Computed values

Cs1 Pb1 Rb1 S4 Zn2 (Cm); r2SCAN; hole mass (harmonic mean over directions): 1.174 m_e; highest zone-centre vibration of the computed cell: 321.8 cm⁻¹; energy of mixing from Cs2PbZn2S4 and Rb2PbZn2S4 in the C2/m structure: 2.614 meV/atom
Ba1 O3 Sr2 (Immm); r2SCAN (remark: doubtful); hole mass (harmonic mean over directions): 1.400 m_e
ordered Cd0.2Mg0.4Zn0.4Se (R3m); r2SCAN; hole mass (harmonic mean over directions): 0.475 m_e
B2 Ba2 O6 Sr1 (R-3m); TASK (remark: doubtful); hole mass (harmonic mean over directions): 1.911 m_e
Bi1 Ga1 Se1 Te1 (Cm); optB86b-vdW (remark: doubtful: the gap is so narrow that the bands may be inverted); hole mass (harmonic mean over directions): 0.131 m_e
B1 Cu2 Se4 Tl1 (I-4); HSE06; hole mass (harmonic mean over directions): 0.228 m_e; energy of mixing from CuBSe2 and CuTlSe2 in the I-42d structure: 25.05 meV/atom
NaAcPb2Se4 (I4/mmm); r2SCAN; hole mass (harmonic mean over directions): 0.166 m_e; highest zone-centre vibration of the computed cell: 149.2 cm⁻¹
Au2SnGeBr6 (R-3); r2SCAN (remark: doubtful: the cell's symmetry or starting geometry may have kept it from a lower structure); hole mass (harmonic mean over directions): 0.267 m_e
Al1 O6 Sr2 V1 (Fm-3m); N12; hole mass (harmonic mean over directions): 1.133 m_e; shear modulus (Hill average): 118.9 GPa; Young's modulus (Hill average): 294.3 GPa; elastic constant C11: 308.2 GPa; elastic constant C12: 126.7 GPa
Ca2GeSe3 (P-3m1); LDA; hole mass (harmonic mean over directions): 0.606 m_e
Ge1 Na2 Pb1 Te4 (I-42m); r2SCAN; hole mass (harmonic mean over directions): 0.423 m_e; highest zone-centre vibration of the computed cell: 218.8 cm⁻¹
Al1 Cs1 Se2 (Ama2); PBEsol (remark: doubtful); hole mass (harmonic mean over directions): 1.832 m_e